Crystal & Symmetry & System & Theory & Remark & ¹⁷⁷Hf isotropic hyperfine parameter a$_{iso}$ [MHz] & ¹⁷⁷Hf anisotropic hyperfine parameter b (A∥ = a + 2b) [MHz] \\
\hline
monoclinic HfO$_{2}$ & - & (N$_\text{i}$ + Si$_\text{Hf}$) complex, charge 0, spin 1/2, about C1 symmetry, nucleus: Hf with 6 O at 2.03 to 2.21 Å and 1 N at 2.32 Å, 2.32 Å from the atom with the most spin & DD-PBE0 on HSE06 geometries & this charge is never the stable one; the isotropic part lacks core polarization & -12.8 & -1.05 \\
ordered Hf$_{0.5}$Zr$_{0.5}$O$_{2}$ & No. 7 & (Vac$_\text{O}$ + Al$_\text{Hf}$) complex, polar orthorhombic phase, Hf and Zr in alternate (001) planes, charge +2, spin 1/2, on the O site with 2 Hf and 2 Zr at a mean 2.19 Å, about C1 symmetry, nucleus: Hf with 7 O at 2.05 to 2.29 Å, 3.75 Å from the atom with the most spin & HSE & the isotropic part lacks core polarization & -5.87 & 0.26 \\